Y₁₀Ga₃Te₃ in #189 was studied in DFT-r2SCAN, where its avg. Im ε_inter for λ from 800 to 2500 nm equals 30.

Within DFT-HSE06, C₂₀H₂₀AgF₆N₄P in #82 is found to have a theoretical lowest direct bandgap of 4.08 eV and a theoretical SOC-corrected band gap of 4.05 eV.

Within DFT-r2SCAN, Ba₃YAl₈ in #160 is found to have an interband imaginary permittivity ε″ at 3 eV of 14 and an interband imaginary permittivity ε″ at 5 eV of 5.3.

Within DFT-r2SCAN, NiPd4 in I4/mmm is found to have a site-resolved magnetic moment (Ni) of 1.11 μB.